Simulation summary

Within r2SCAN, BaGeRuO6 (P312) is found to have an E(VB) − E(VB−1) in the spin channel of the valence-band maximum of 0.20 eV.